{"compound": "Sn2Ir", "space_group": "Fm-3m", "system": "Pd_Ir defect, 1 in 8", "method": "HSE06", "D(E) averaged from about 0.4 eV below to about 0.4 eV above E_F [states/eV per atom]": 0.324}
{"compound": "In5PAsSb3", "space_group": "Imm2", "system": "(010) surface, 8.9 Å film", "method": "r2SCAN+SOC", "remark": "doubtful: it includes the strain energy of another functional's geometry", "γ_surf [J m⁻²]": 0.47}
{"compound": "CdMgSTe", "space_group": "I212121", "system": "As_S defect, 1 in 8", "method": "DD-r2SCANH", "remark": "doubtful", "calculated maximum gap around the Fermi energy [eV]": 1.335}
{"compound": "Sn4Ni2Co", "space_group": "C2/m", "method": "WC", "D(E) averaged from about 0.2 eV below to about 0.2 eV above E_F [states/eV per atom]": 0.573}
{"compound": "(010) Bi3AsSe3 surface", "space_group": "P21/m", "system": "10.5 Å film", "method": "r²SCAN", "⟨d_NN⟩ [Å]": 2.733, "extent of the slab's atomic coordinates along the surface normal [Å]": 8.394, "minimum distance between any two atoms [Å]": 2.545}
{"compound": "sodium aurate", "space_group": "P21/m", "system": "neutral Au_i defect, 32-atom cell, from the pure elements", "method": "SCAN", "remark": "doubtful: it includes the strain energy of another functional's geometry", "formation energy [eV]": 2.71}
{"compound": "Zr3S2Se4", "space_group": "C2/m", "method": "rVV10", "calculated bandgap [eV]": 0.32}
{"compound": "Si2GeSn", "space_group": "P2/m", "system": "(100) surface, 20.0 Å film, hydrogen-capped", "method": "HSE06", "calculated bandgap [eV]": 0.61}
{"compound": "(110) beta-Sr2GeN2 surface", "system": "7.3 Å film", "method": "rev-vdW-DF2", "conduction band minimum below the vacuum level [eV]": 2.18}
{"compound": "GaIn4P2As3", "space_group": "C2", "method": "PBEsol", "Debye temperature from elastic constants [K]": 275.5}
{"compound": "glaserite-type Ru2NaRb3O8", "method": "N12", "largest local spin magnetic moment μ_spin [Bohr magnetons]": 1.007}
{"compound": "SnGe2Si13", "space_group": "P-42m", "system": "In substituting for Ge (site 1 of 2), 1 in 4", "method": "HSE06", "calculated HOMO-LUMO gap [eV]": 0.000, "largest local spin magnetic moment μ_spin [Bohr magnetons]": 0.105}